Calculated properties

Q: What does r²SCAN+D3(BJ)-ATM give for Zn substituting for Nb in Cu3Nb2O8 (space group P-1) (1 in 4) (remark: not the ground state)?
A: The total magnetization of the cell is 3 μB and the max. atomic spin moment ms is 0.668 μB.

Q: What does GGA-PBEsol give for the (010) surface of HfNbCoSi2 (space group C2/m) (5.7 Å film)?
A: The N(E) within ~0.2 eV of EF is 0.887 states/eV per atom.

Q: What does LDA give for orthorhombic CuSbTe(010) (space group Pnma, #62) (8.6 Å thick film) (remark: doubtful: it includes the strain energy of another functional's geometry)?
A: The specific surface energy is 0.51 J/m2.

Q: What does MS-PBEl give for LuCuO2 (space group P63/mmc)?
A: The theoretical largest eigenvalue gap in the neighborhood of the Fermi level is 2.599 eV and the theoretical highest occupied to lowest unoccupied eigenvalue gap is 2.599 eV.